Relaxed structures from a DFT study of SiH3CH3 adsorbed on Si-terminated tetragonal WSi2(112) precovered with 9.6 CO per nm²

They can include metastable forms and reference structures, such as a clean host or a free molecule. Learned potentials proposed many of the starting structures, and made any amorphous part.

A slab (C13H6O12Si61W24), relaxed in rev-vdW-DF2 with the first 48 atoms held:
116
Lattice="12.8777 0 0 -3.2607 9.6582 0 0 0 30" pbc="T T F"
Si 3.079 3.092 6
Si 9.518 3.092 6
Si -0.154 6.311 6
Si 6.285 6.311 6
Si 3.051 9.531 6
Si 9.49 9.531 6
Si 5.51 2.3 6.67
Si 11.949 2.3 6.67
Si 2.276 5.519 6.67
Si 8.715 5.519 6.67
Si -0.957 8.739 6.67
Si 5.482 8.739 6.67
W 1.479 1.485 7.321
W 7.918 1.485 7.321
W 4.685 4.705 7.321
W 11.124 4.705 7.321
W 1.451 7.924 7.321
W 7.89 7.924 7.321
Si 3.887 0.671 7.973
Si 10.326 0.671 7.973
Si 0.654 3.89 7.973
Si 7.093 3.89 7.973
Si 3.86 7.109 7.973
Si 10.299 7.109 7.973
Si 3.085 3.098 8.643
Si 9.524 3.098 8.643
Si -0.148 6.317 8.643
Si 6.29 6.317 8.643
Si 3.057 9.537 8.643
Si 9.496 9.537 8.643
W 5.493 2.283 9.294
W 11.932 2.283 9.294
W 2.26 5.503 9.294
W 8.699 5.503 9.294
W -0.973 8.722 9.294
W 5.465 8.722 9.294
Si 1.462 1.468 9.946
Si 7.901 1.468 9.946
Si 4.668 4.688 9.946
Si 11.107 4.688 9.946
Si 1.435 7.907 9.946
Si 7.874 7.907 9.946
Si 3.893 0.676 10.616
Si 10.332 0.676 10.616
Si 0.66 3.896 10.616
Si 7.099 3.896 10.616
Si 3.866 7.115 10.616
Si 10.304 7.115 10.616
W 3.067 3.088 11.302
W 9.499 3.087 11.322
W -0.173 6.267 11.316
W 6.31 6.311 11.308
W 9.478 9.527 11.298
W 3.021 9.553 11.345
Si 11.858 2.38 11.826
Si 5.474 2.326 11.949
Si -0.935 8.633 11.923
Si 5.477 8.7 11.867
Si 2.316 5.504 11.994
Si 8.688 5.508 11.953
Si 1.632 1.363 12.319
Si 7.919 7.918 12.621
Si 7.895 1.48 12.686
Si 11.114 4.715 12.72
Si 1.455 7.891 12.733
Si 4.593 4.667 12.934
W 3.908 7.212 13.199
W 3.894 0.655 13.338
W 0.622 3.87 13.287
W 7.147 3.889 13.332
W 10.355 0.629 13.364
W 10.349 7.17 13.384
Si -0.162 1.324 13.798
Si 2.772 2.767 13.911
Si 9.518 3.047 13.894
Si 0.02 6.328 13.869
Si 6.159 6.31 14.048
Si 3.162 9.523 13.963
Si -1.619 9.417 14.414
Si 5.416 8.773 14.471
Si 8.688 5.63 14.575
Si 5.384 2.417 14.708
C 3.763 4.072 14.715
Si 2.347 5.309 14.798
Si 8.796 8.69 14.917
C 0.754 9.388 15.114
C 0.096 3.6 15.203
C 3.278 6.899 15.218
C 10.268 1.182 15.304
C 7.17 3.772 15.346
C -1.853 6.871 15.266
C 7.376 6.64 15.402
C 9.751 4.331 15.542
C 6.334 1.038 15.617
O 4.614 3.574 15.715
O 7.791 7.822 15.981
C -2.624 9.514 16.098
O 0.805 8.873 16.164
O -0.136 3.421 16.329
O 3.558 7.314 16.341
O 10.279 1.391 16.45
O -1.609 6.742 16.406
C 5.245 8.563 16.391
O 7.276 3.703 16.508
O 10.186 4.134 16.62
H 2.066 4.846 16.619
O 6.672 0.795 16.74
O 0.674 0.32 17.192
O 5.544 8.682 17.492
Si 2.2 4.792 18.17
H 1.136 7.007 18.44
H 1.937 3.366 18.503
H 3.612 5.157 18.46
H -0.078 5.701 18.522
C 0.937 5.996 18.823
H 0.976 6.029 19.922

A slab (C13H6O12Si61W24), relaxed in rev-vdW-DF2 with the first 48 atoms held:
116
Lattice="12.8777 0 0 -3.2607 9.6582 0 0 0 30" pbc="T T F"
Si 3.079 3.092 6
Si 9.518 3.092 6
Si -0.154 6.311 6
Si 6.285 6.311 6
Si 3.051 9.531 6
Si 9.49 9.531 6
Si 5.51 2.3 6.67
Si 11.949 2.3 6.67
Si 2.276 5.519 6.67
Si 8.715 5.519 6.67
Si -0.957 8.739 6.67
Si 5.482 8.739 6.67
W 1.479 1.485 7.321
W 7.918 1.485 7.321
W 4.685 4.705 7.321
W 11.124 4.705 7.321
W 1.451 7.924 7.321
W 7.89 7.924 7.321
Si 3.887 0.671 7.973
Si 10.326 0.671 7.973
Si 0.654 3.89 7.973
Si 7.093 3.89 7.973
Si 3.86 7.109 7.973
Si 10.299 7.109 7.973
Si 3.085 3.098 8.643
Si 9.524 3.098 8.643
Si -0.148 6.317 8.643
Si 6.29 6.317 8.643
Si 3.057 9.537 8.643
Si 9.496 9.537 8.643
W 5.493 2.283 9.294
W 11.932 2.283 9.294
W 2.26 5.503 9.294
W 8.699 5.503 9.294
W -0.973 8.722 9.294
W 5.465 8.722 9.294
Si 1.462 1.468 9.946
Si 7.901 1.468 9.946
Si 4.668 4.688 9.946
Si 11.107 4.688 9.946
Si 1.435 7.907 9.946
Si 7.874 7.907 9.946
Si 3.893 0.676 10.616
Si 10.332 0.676 10.616
Si 0.66 3.896 10.616
Si 7.099 3.896 10.616
Si 3.866 7.115 10.616
Si 10.304 7.115 10.616
W 3.094 3.105 11.319
W 9.511 3.058 11.327
W -0.177 6.306 11.339
W 6.286 6.298 11.298
W 3.026 9.521 11.318
W 9.487 9.533 11.313
Si 8.788 5.433 11.842
Si 5.492 2.272 11.943
Si 2.248 5.522 11.901
Si 5.394 8.734 11.931
Si 11.963 2.286 11.953
Si -0.996 8.743 11.957
Si 7.783 8.076 12.339
Si 4.685 4.753 12.566
Si 7.915 1.488 12.699
Si 11.096 4.681 12.741
Si 1.423 7.91 12.712
Si 1.385 1.393 12.952
W 10.316 0.71 13.297
W 0.648 3.975 13.343
W 10.272 7.123 13.304
W 3.926 0.642 13.359
W 7.089 3.938 13.362
W 3.885 7.153 13.371
Si 3.05 3.02 13.847
Si 7.692 6.31 13.841
Si 9.559 3.129 13.942
Si -0.162 6.288 13.93
Si 3.095 9.649 13.891
Si 9.133 9.193 14.014
Si 2.587 5.295 14.532
Si 6.059 7.993 14.49
Si 12.12 2.16 14.61
Si 5.394 2.542 14.63
Si -1.052 8.799 14.726
C 0.544 0.827 14.798
Si 5.322 5.513 14.923
C 9.813 0.658 15.245
C 10.118 6.453 15.191
C 3.319 7.679 15.235
C 7.668 3.885 15.292
C 3.972 0.5 15.37
C 0.601 3.971 15.373
C -0.082 7.403 15.628
O 1.449 0.331 15.727
C 6.488 1.308 15.655
C 10.794 3.132 15.667
C 3.737 4.845 16.035
C 6.078 7.01 16.175
O 10.031 6.14 16.305
O 9.601 0.678 16.392
O 7.862 3.943 16.441
O 3.078 7.885 16.361
O 4.08 0.472 16.534
O 0.626 3.991 16.54
H 8.734 8.72 16.518
O 6.961 1.082 16.701
O 0.303 7.097 16.714
O 10.605 3.478 16.776
O 3.67 4.436 17.15
O 6.378 7.003 17.319
H 12.414 1.135 17.65
Si 8.987 9.327 17.89
H -1.467 8.781 18.173
C -2.398 8.56 18.712
H 7.75 9.106 18.688
H -2.507 7.469 18.789
H -2.3 8.963 19.731

A slab (C13H6O12Si61W24), relaxed in rev-vdW-DF2 with the first 48 atoms held:
116
Lattice="12.8777 0 0 -3.2607 9.6582 0 0 0 30" pbc="T T F"
Si 3.079 3.092 6
Si 9.518 3.092 6
Si -0.154 6.311 6
Si 6.285 6.311 6
Si 3.051 9.531 6
Si 9.49 9.531 6
Si 5.51 2.3 6.67
Si 11.949 2.3 6.67
Si 2.276 5.519 6.67
Si 8.715 5.519 6.67
Si -0.957 8.739 6.67
Si 5.482 8.739 6.67
W 1.479 1.485 7.321
W 7.918 1.485 7.321
W 4.685 4.705 7.321
W 11.124 4.705 7.321
W 1.451 7.924 7.321
W 7.89 7.924 7.321
Si 3.887 0.671 7.973
Si 10.326 0.671 7.973
Si 0.654 3.89 7.973
Si 7.093 3.89 7.973
Si 3.86 7.109 7.973
Si 10.299 7.109 7.973
Si 3.085 3.098 8.643
Si 9.524 3.098 8.643
Si -0.148 6.317 8.643
Si 6.29 6.317 8.643
Si 3.057 9.537 8.643
Si 9.496 9.537 8.643
W 5.493 2.283 9.294
W 11.932 2.283 9.294
W 2.26 5.503 9.294
W 8.699 5.503 9.294
W -0.973 8.722 9.294
W 5.465 8.722 9.294
Si 1.462 1.468 9.946
Si 7.901 1.468 9.946
Si 4.668 4.688 9.946
Si 11.107 4.688 9.946
Si 1.435 7.907 9.946
Si 7.874 7.907 9.946
Si 3.893 0.676 10.616
Si 10.332 0.676 10.616
Si 0.66 3.896 10.616
Si 7.099 3.896 10.616
Si 3.866 7.115 10.616
Si 10.304 7.115 10.616
W 3.1 3.105 11.307
W 9.5 3.051 11.325
W -0.176 6.308 11.348
W 6.286 6.303 11.303
W 3.034 9.519 11.306
W 9.484 9.542 11.306
Si 8.779 5.43 11.832
Si 5.504 2.273 11.91
Si 11.955 2.286 11.943
Si 2.244 5.514 11.912
Si 5.397 8.743 11.935
Si -0.999 8.752 11.965
Si 7.798 8.091 12.341
Si 4.679 4.758 12.567
Si 7.908 1.485 12.72
Si 11.081 4.669 12.75
Si 1.441 7.933 12.7
Si 1.358 1.392 12.949
W 3.931 0.664 13.331
W 10.257 7.116 13.262
W 10.329 0.714 13.354
W 7.065 3.94 13.368
W 0.623 3.984 13.375
W 3.881 7.151 13.366
Si 3.021 3.044 13.826
Si 7.673 6.306 13.826
Si 6.341 0.015 13.899
Si 9.53 3.184 13.949
Si -0.185 6.356 13.924
Si 9.1 9.165 14.106
Si 2.572 5.3 14.546
Si 6.07 8.018 14.47
Si 5.373 2.518 14.57
Si -1.157 8.887 14.605
Si 12.058 2.265 14.712
C 0.802 0.563 14.801
Si 5.313 5.546 14.938
C 9.552 0.743 15.207
C 10.131 6.481 15.16
C 3.293 7.693 15.22
C 3.665 0.724 15.329
C 7.61 3.878 15.308
C 0.463 4.27 15.378
C -0.157 7.556 15.606
O 0.364 1.517 15.721
C 10.689 3.175 15.717
C 6.246 1.389 15.841
C 3.747 4.819 16.022
C 5.986 7.083 16.178
O 9.16 0.783 16.304
O 10.069 6.173 16.279
O 3.034 7.896 16.343
H 8.757 8.732 16.371
O 3.552 0.835 16.49
O 7.786 3.938 16.459
O 0.388 4.41 16.534
O 0.225 7.332 16.707
O 10.442 3.455 16.837
O 6.459 1.07 16.939
O 3.674 4.365 17.121
O 6.146 7.15 17.349
Si 8.89 8.92 17.891
H 1.333 0.666 17.958
H -1.519 8.586 18.087
H 11.179 0.337 18.237
C -2.241 9.361 18.379
H 8.477 7.62 18.482
H -2.204 9.442 19.476

A slab (C13H6O12Si61W24), relaxed in rev-vdW-DF2 with the first 48 atoms held:
116
Lattice="12.8777 0 0 -3.2607 9.6582 0 0 0 30" pbc="T T F"
Si 3.079 3.092 6
Si 9.518 3.092 6
Si -0.154 6.311 6
Si 6.285 6.311 6
Si 3.051 9.531 6
Si 9.49 9.531 6
Si 5.51 2.3 6.67
Si 11.949 2.3 6.67
Si 2.276 5.519 6.67
Si 8.715 5.519 6.67
Si -0.957 8.739 6.67
Si 5.482 8.739 6.67
W 1.479 1.485 7.321
W 7.918 1.485 7.321
W 4.685 4.705 7.321
W 11.124 4.705 7.321
W 1.451 7.924 7.321
W 7.89 7.924 7.321
Si 3.887 0.671 7.973
Si 10.326 0.671 7.973
Si 0.654 3.89 7.973
Si 7.093 3.89 7.973
Si 3.86 7.109 7.973
Si 10.299 7.109 7.973
Si 3.085 3.098 8.643
Si 9.524 3.098 8.643
Si -0.148 6.317 8.643
Si 6.29 6.317 8.643
Si 3.057 9.537 8.643
Si 9.496 9.537 8.643
W 5.493 2.283 9.294
W 11.932 2.283 9.294
W 2.26 5.503 9.294
W 8.699 5.503 9.294
W -0.973 8.722 9.294
W 5.465 8.722 9.294
Si 1.462 1.468 9.946
Si 7.901 1.468 9.946
Si 4.668 4.688 9.946
Si 11.107 4.688 9.946
Si 1.435 7.907 9.946
Si 7.874 7.907 9.946
Si 3.893 0.676 10.616
Si 10.332 0.676 10.616
Si 0.66 3.896 10.616
Si 7.099 3.896 10.616
Si 3.866 7.115 10.616
Si 10.304 7.115 10.616
W 3.067 3.088 11.302
W 9.498 3.087 11.322
W -0.173 6.267 11.316
W 6.311 6.311 11.308
W 9.478 9.526 11.298
W 3.021 9.553 11.344
Si 11.858 2.38 11.825
Si 5.474 2.326 11.949
Si -0.935 8.632 11.924
Si 5.477 8.7 11.868
Si 2.317 5.504 11.993
Si 8.688 5.508 11.953
Si 1.633 1.363 12.319
Si 7.919 7.918 12.621
Si 7.895 1.481 12.686
Si 11.114 4.715 12.72
Si 1.455 7.891 12.733
Si 4.592 4.667 12.936
W 3.908 7.212 13.199
W 3.894 0.654 13.339
W 0.622 3.868 13.285
W 7.146 3.889 13.332
W 10.355 0.629 13.364
W 10.35 7.17 13.386
Si -0.162 1.32 13.796
Si 2.771 2.767 13.912
Si 9.518 3.047 13.895
Si 0.022 6.326 13.868
Si 6.159 6.309 14.047
Si 3.163 9.523 13.962
Si -1.618 9.417 14.415
Si 5.416 8.771 14.472
Si 8.688 5.63 14.576
Si 5.383 2.418 14.71
C 3.761 4.072 14.717
Si 2.345 5.31 14.8
Si 8.797 8.688 14.919
C 0.755 9.386 15.115
C 0.091 3.583 15.195
C 3.28 6.898 15.219
C 10.265 1.179 15.305
C 7.17 3.771 15.346
C -1.848 6.87 15.267
C 7.375 6.639 15.402
C 9.752 4.331 15.542
C 6.335 1.038 15.616
O 4.613 3.575 15.717
O 7.79 7.821 15.981
C -2.624 9.512 16.099
O 0.806 8.869 16.164
O -0.144 3.392 16.319
O 3.561 7.314 16.341
O -1.6 6.74 16.406
C 5.239 8.559 16.391
O 10.274 1.388 16.451
O 7.276 3.703 16.508
O 10.188 4.135 16.62
H 2.033 4.858 16.605
O 6.675 0.796 16.739
O 0.673 0.316 17.195
O 5.542 8.678 17.492
Si 2.165 4.653 18.145
H 2.058 3.179 18.326
H 3.527 5.139 18.489
H -0.199 5.268 18.564
H 0.864 6.702 18.617
C 0.778 5.643 18.899
H 0.818 5.575 19.996

A slab (C13H6O12Si61W24), relaxed in rev-vdW-DF2 with the first 48 atoms held:
116
Lattice="12.8777 0 0 -3.2607 9.6582 0 0 0 30" pbc="T T F"
Si 3.079 3.092 6
Si 9.518 3.092 6
Si -0.154 6.311 6
Si 6.285 6.311 6
Si 3.051 9.531 6
Si 9.49 9.531 6
Si 5.51 2.3 6.67
Si 11.949 2.3 6.67
Si 2.276 5.519 6.67
Si 8.715 5.519 6.67
Si -0.957 8.739 6.67
Si 5.482 8.739 6.67
W 1.479 1.485 7.321
W 7.918 1.485 7.321
W 4.685 4.705 7.321
W 11.124 4.705 7.321
W 1.451 7.924 7.321
W 7.89 7.924 7.321
Si 3.887 0.671 7.973
Si 10.326 0.671 7.973
Si 0.654 3.89 7.973
Si 7.093 3.89 7.973
Si 3.86 7.109 7.973
Si 10.299 7.109 7.973
Si 3.085 3.098 8.643
Si 9.524 3.098 8.643
Si -0.148 6.317 8.643
Si 6.29 6.317 8.643
Si 3.057 9.537 8.643
Si 9.496 9.537 8.643
W 5.493 2.283 9.294
W 11.932 2.283 9.294
W 2.26 5.503 9.294
W 8.699 5.503 9.294
W -0.973 8.722 9.294
W 5.465 8.722 9.294
Si 1.462 1.468 9.946
Si 7.901 1.468 9.946
Si 4.668 4.688 9.946
Si 11.107 4.688 9.946
Si 1.435 7.907 9.946
Si 7.874 7.907 9.946
Si 3.893 0.676 10.616
Si 10.332 0.676 10.616
Si 0.66 3.896 10.616
Si 7.099 3.896 10.616
Si 3.866 7.115 10.616
Si 10.304 7.115 10.616
W 3.081 3.089 11.336
W 9.496 3.057 11.328
W 6.285 6.302 11.308
W 3.028 9.518 11.315
W 9.479 9.544 11.289
W -0.171 6.296 11.352
Si 8.783 5.436 11.834
Si 5.502 2.267 11.929
Si 11.928 2.297 11.933
Si 2.246 5.52 11.919
Si 5.401 8.746 11.929
Si -0.988 8.728 11.964
Si 7.808 8.086 12.369
Si 4.684 4.756 12.592
Si 1.427 1.452 12.735
Si 7.912 1.478 12.724
Si 11.091 4.689 12.746
Si 1.437 7.932 12.722
W 10.344 0.725 13.341
W 10.271 7.135 13.252
W 3.894 0.673 13.363
W 0.64 3.95 13.384
W 7.079 3.931 13.364
W 3.892 7.157 13.379
Si 7.682 6.3 13.834
Si 6.325 0.004 13.904
Si 3.024 3.038 13.871
Si 9.547 3.169 13.931
Si -0.2 6.356 13.932
Si 9.223 9.291 13.983
Si 6.09 8.05 14.451
Si 5.379 2.535 14.594
Si 2.601 5.298 14.557
Si -0.739 2.229 14.714
Si -1.207 8.919 14.677
Si 5.347 5.58 14.968
C 9.679 0.725 15.242
C 10.026 6.587 15.179
C 3.345 7.692 15.247
C 0.648 0.32 15.276
C 7.642 3.852 15.299
C 3.658 0.747 15.365
C 0.512 4.293 15.383
C -0.143 7.584 15.626
C 10.761 3.22 15.66
C 6.3 1.335 15.775
O 0.349 1.497 15.877
C 3.769 4.846 16.051
C 6.15 7.095 16.157
O 9.898 6.329 16.303
O 9.354 0.774 16.36
O 3.109 7.887 16.375
O 3.567 0.857 16.528
O 7.825 3.894 16.45
O 0.44 4.429 16.541
O 0.262 7.352 16.712
O 10.527 3.584 16.758
O 6.58 1.024 16.864
O 3.694 4.418 17.158
O 6.539 7.144 17.275
H -2.271 8.786 17.639
H 11.665 1.217 18.207
H 7.771 9.25 18.586
C 11.739 0.371 18.905
Si -2.646 9.367 18.968
H 1.593 0.791 19.279
H 11.422 0.729 19.895
H -2.514 8.281 19.983

A slab (C13H6O12Si61W24), relaxed in rev-vdW-DF2 with the first 48 atoms held:
116
Lattice="12.8777 0 0 -3.2607 9.6582 0 0 0 30" pbc="T T F"
Si 3.079 3.092 6
Si 9.518 3.092 6
Si -0.154 6.311 6
Si 6.284 6.311 6
Si 3.051 9.531 6
Si 9.49 9.531 6
Si 5.51 2.3 6.67
Si 11.949 2.3 6.67
Si 2.276 5.52 6.67
Si 8.715 5.52 6.67
Si -0.957 8.739 6.67
Si 5.482 8.739 6.67
W 1.479 1.485 7.322
W 7.918 1.485 7.322
W 4.685 4.705 7.322
W 11.124 4.705 7.322
W 1.451 7.924 7.322
W 7.89 7.924 7.322
Si 3.887 0.671 7.973
Si 10.326 0.671 7.973
Si 0.654 3.89 7.973
Si 7.093 3.89 7.973
Si 3.86 7.109 7.973
Si 10.298 7.109 7.973
Si 3.085 3.098 8.643
Si 9.524 3.098 8.643
Si -0.148 6.317 8.643
Si 6.29 6.317 8.643
Si 3.057 9.537 8.643
Si 9.496 9.537 8.643
W 5.493 2.283 9.294
W 11.932 2.283 9.294
W 2.26 5.503 9.294
W 8.699 5.503 9.294
W -0.973 8.722 9.294
W 5.465 8.722 9.294
Si 1.462 1.468 9.946
Si 7.901 1.468 9.946
Si 4.668 4.688 9.946
Si 11.107 4.688 9.946
Si 1.435 7.907 9.946
Si 7.874 7.907 9.946
Si 3.893 0.676 10.616
Si 10.332 0.676 10.616
Si 0.66 3.896 10.616
Si 7.099 3.896 10.616
Si 3.866 7.115 10.616
Si 10.304 7.115 10.616
W 9.496 9.544 11.248
W 3.069 3.092 11.334
W 9.498 3.059 11.331
W 6.304 6.304 11.307
W 3.028 9.521 11.305
W -0.168 6.298 11.358
Si 8.785 5.435 11.825
Si 5.49 2.272 11.915
Si 2.251 5.515 11.929
Si -1.009 8.706 11.934
Si 5.43 8.748 11.917
Si 11.93 2.282 11.95
Si 7.903 8.098 12.423
Si 4.688 4.779 12.592
Si 1.401 1.47 12.71
Si 7.904 1.451 12.732
Si 1.437 7.952 12.72
Si 11.105 4.729 12.751
W 10.356 0.702 13.316
W 10.2 7.108 13.271
W 3.916 7.182 13.326
W 3.842 0.692 13.351
W 0.637 3.913 13.377
W 7.058 3.893 13.376
Si 7.673 6.261 13.82
Si 6.278 0.035 13.898
Si 3.041 3.178 13.864
Si 9.534 3.174 13.882
Si -0.112 6.368 13.981
Si 6.127 8.026 14.417
Si 9.253 9.304 14.415
Si -1.257 8.916 14.458
Si 12.094 2.111 14.648
Si 5.33 2.511 14.569
Si 2.341 5.597 14.563
Si 5.244 5.569 14.948
C 9.528 0.764 15.149
C 9.978 6.532 15.18
C 3.461 7.827 15.193
C 3.383 0.944 15.303
C 7.606 3.829 15.316
C 0.574 3.945 15.408
C 10.786 3.207 15.598
C -0.341 7.723 15.682
C 6.087 1.419 15.926
C 3.604 4.908 15.966
C 12.569 0.686 16.076
C 6.142 7.066 16.128
O 9.1 0.837 16.233
O 9.863 6.268 16.306
O 3.265 7.995 16.34
O 3.136 1.134 16.433
O 7.805 3.86 16.463
O 0.587 4.005 16.57
O 10.556 3.588 16.686
O 0 7.501 16.785
O 6.213 1.058 17.021
O 3.495 4.421 17.047
O -0.07 0.741 17.234
O 6.541 7.096 17.242
H 9.178 7.95 18.703
H -0.954 9.354 18.832
H 10.396 6.707 19.084
C 9.868 7.588 19.478
Si -1.798 8.929 19.988
H 9.266 7.262 20.338
H 0.739 0.471 20.503
H -0.89 8.428 21.061

A slab (C12O12Si60W24), relaxed in rev-vdW-DF2 with the first 48 atoms held:
108
Lattice="12.8777 0 0 -3.2607 9.6582 0 0 0 30" pbc="T T F"
Si 3.079 3.092 6
Si 9.518 3.092 6
Si -0.154 6.311 6
Si 6.285 6.311 6
Si 3.051 9.531 6
Si 9.49 9.531 6
Si 5.51 2.3 6.67
Si 11.949 2.3 6.67
Si 2.276 5.519 6.67
Si 8.715 5.519 6.67
Si -0.957 8.739 6.67
Si 5.482 8.739 6.67
W 1.479 1.485 7.321
W 7.918 1.485 7.321
W 4.685 4.705 7.321
W 11.124 4.705 7.321
W 1.451 7.924 7.321
W 7.89 7.924 7.321
Si 3.887 0.671 7.973
Si 10.326 0.671 7.973
Si 0.654 3.89 7.973
Si 7.093 3.89 7.973
Si 3.86 7.109 7.973
Si 10.299 7.109 7.973
Si 3.085 3.098 8.643
Si 9.524 3.098 8.643
Si -0.148 6.317 8.643
Si 6.29 6.317 8.643
Si 3.057 9.537 8.643
Si 9.496 9.537 8.643
W 5.493 2.283 9.294
W 11.932 2.283 9.294
W 2.26 5.503 9.294
W 8.699 5.503 9.294
W -0.973 8.722 9.294
W 5.465 8.722 9.294
Si 1.462 1.468 9.946
Si 7.901 1.468 9.946
Si 4.668 4.688 9.946
Si 11.107 4.688 9.946
Si 1.435 7.907 9.946
Si 7.874 7.907 9.946
Si 3.893 0.676 10.616
Si 10.332 0.676 10.616
Si 0.66 3.896 10.616
Si 7.099 3.896 10.616
Si 3.866 7.115 10.616
Si 10.304 7.115 10.616
W 3.08 3.089 11.337
W 9.497 3.058 11.328
W 6.285 6.303 11.309
W 3.029 9.518 11.315
W 9.479 9.546 11.291
W -0.172 6.295 11.352
Si 8.782 5.437 11.837
Si 5.503 2.267 11.932
Si 11.927 2.297 11.934
Si 2.245 5.52 11.918
Si 5.403 8.745 11.93
Si -0.989 8.726 11.965
Si 7.81 8.086 12.373
Si 4.684 4.756 12.595
Si 1.432 1.458 12.722
Si 7.917 1.477 12.721
Si 11.09 4.691 12.747
Si 1.432 7.93 12.721
W 10.347 0.727 13.343
W 10.268 7.136 13.252
W 3.895 0.671 13.361
W 0.641 3.946 13.382
W 7.08 3.931 13.359
W 3.885 7.158 13.379
Si 7.665 6.301 13.836
Si 6.327 0.001 13.897
Si 3.026 3.03 13.874
Si 9.54 3.159 13.927
Si -0.205 6.355 13.934
Si 9.228 9.296 13.982
Si 6.075 8.058 14.455
Si 5.383 2.537 14.601
Si 2.607 5.288 14.551
Si -0.74 2.234 14.72
Si -1.214 8.932 14.676
Si 5.341 5.59 14.973
C 10 6.634 15.19
C 3.305 7.681 15.239
C 0.628 0.302 15.308
C 9.76 0.713 15.273
C 7.641 3.864 15.294
C 3.686 0.728 15.366
C 0.524 4.298 15.382
C 10.765 3.255 15.647
C -0.174 7.584 15.631
C 6.345 1.32 15.737
O 0.331 1.494 15.886
C 3.766 4.85 16.053
C 6.119 7.114 16.17
O 9.862 6.414 16.32
O 9.495 0.757 16.407
O 7.825 3.909 16.445
O 3.043 7.879 16.361
O 3.611 0.829 16.531
O 0.456 4.436 16.539
O 10.537 3.667 16.728
O 0.187 7.34 16.731
O 6.685 1.02 16.813
O 3.688 4.426 17.161
O 6.486 7.173 17.293
